When Zr3Ni2RhGa3 (P-62m) is calculated with DFT-r2SCAN, the K_0 is 157 GPa.

We ran DFT-r2SCAN on cubic rubidium calcium fluoride (Pm-3m, cubic) and found that its K_0 is 55 GPa. In the lab, it shows a bulk modulus of 50.33 GPa (cubic perovskite, 298 K, adiabatic, from single-crystal elastic constants, ultrasonic pulse).